With HSE12s, we obtain for the (11-20) surface of CdGaSbTe (space group R3m) (4.4 Å film) a conduction band minimum below the vacuum level of 3.40 eV.

With GGA-PBEsol, we obtain for CdAg₂SiSeTe₃(010) (space group Cm) (4.4 Å thick layer) a conduction band minimum below the vacuum level of 3.62 eV.

With HISS+SOC, we obtain for the (010) surface of Na2HOBr (space group P21/m) (7.4 Å film) a conduction band minimum below the vacuum level of 1.62 eV.

Calculations on a nanosheet of SnMgGe₂O₆ (space group R3) (1L) with rVV10 (remark: doubtful) yield a conduction band minimum below the vacuum level of 2.71 eV.